Simulation summary

Crystal	Case	Method	Distance from Sr to its nearest bonded neighbor at the lowest-energy domain-wall site [Å]	Q_B(Sr), lowest-energy site at the wall [e]	Shortest Sr bond length in the preferred domain [Å]	Q_B(Sr), lower-energy domain [e]
paired Sr_Hf and V_O at the 180° DW on (100) in o-Hf0.5Zr0.5O2 (Pca2_1)	cation-ordered with planes alternating along c, tetragonal motif reversed, polar layers in registry, wall area per complex 51 Å², charge state 0, constituents at (0, 0, 0) and (0.25, -0.25, 0.25) in the nonpolar reference structure, 3-fold site on the O sublattice	r2SCAN+rVV10	2.25	1.58	2.23	1.57